Compound; Space group; Theory; Shear elastic modulus [GPa]; Elastic modulus (E) [GPa]
Mg2S4SeZn3; I-4m2; DFT-r2SCAN; 27; 71
potassium nickel fluoride K2NiF6; Fm-3m; r²SCAN+rVV10; 15; 38